AlCoNiRu, (100)-cut slab, thickness of about 7 Å, with substitution of the outermost Al by Ti; r2SCAN (remark: doubtful); vacuum work function: 4.42 eV
(100) AsIn$_3$Sb$_2$ surface (No. 36), 8.7 Å thin film; WC; vacuum work function: 4.27 eV
(100) InRh$_2$Zr$_2$ surface (No. 127), 11.2 Å thin film; r2SCAN; vacuum work function: 3.61 eV
(10$\bar{1}$0) Ge$_2$LaMn$_3$ surface (No. 194), 10.5 Å thin film; PBEsol (remark: doubtful); vacuum work function: 4.23 eV
(110) InPt$_2$Sc surface (No. 123), 17.0 Å thin film; SCAN+rVV10; vacuum work function: 4.44 eV
(110) AgCaGaMg surface (No. 216), 7.3 Å thin film; r2SCAN; vacuum work function: 3.54 eV
(110) CMo$_2$ surface (No. 58), 10.4 Å thin film; HISS; vacuum work function: 3.80 eV [expt.: CMo2 (phase not stated): work function 4.74 eV]
Ga2BiSbO8 (Cmmm), (100) surface, 9.7 Å film; PBEsol+D3(BJ); vacuum work function: 7.09 eV
ErZn, (110)-cut slab, thickness: approx. 7 Å; PBEsol; vacuum work function: 3.33 eV
(101) IrTa$_4$ surface (No. 87), 9.0 Å thin film; r2SCAN; vacuum work function: 3.57 eV
(100) Al$_2$LaPdPt surface (No. 129), 6.5 Å thin film; optB88-vdW; vacuum work function: 3.89 eV
(11$\bar{2}$0) BiLa$_3$S$_2$ surface (No. 164), 8.6 Å thin film; vdW-DF-C09; vacuum work function: 2.70 eV